a shorted capacitor of polar (Pca21) Hf0.5Zr0.5O2 (111) between Ru(0001) electrodes, 6 cation planes thick, ordered alloy, hcp Ru strained to fit the film, abrupt single-domain model, polarization counted from cubic fluorite, with 1/4 O removed for each outermost cation at its top interface, polarized toward the top interface, at the interface that the polarization points toward by r²SCAN+rVV10 (remark: not checked against measurements) → areal density of contacts from the film's Hf to the electrode's Ru 17.7 per nm², shortest length of contacts from the film's Hf to the electrode's Ru 2.87 Å, mean length of contacts from the film's Hf to the electrode's Ru 3.31 Å